Simulation summary

Formula	Symmetry	Case	Functional	Shortest interatomic distance from C in the bulk crystal (charge state -1) [angstrom]	Löwdin partial charge of C in the bulk for the -1 charge state [e]
aluminum arsenide (AlAs)	F-43m, no. 216	substitutional C on the As site at the Al-core 90° Shockley partial, Burgers vector 1/6⟨112⟩, line along ⟨110⟩, glide plane (111), core structure: glide set, with the double-period reconstruction, one defect per 16.1 Å of line	DFT (r2SCAN)	2.02	-1.05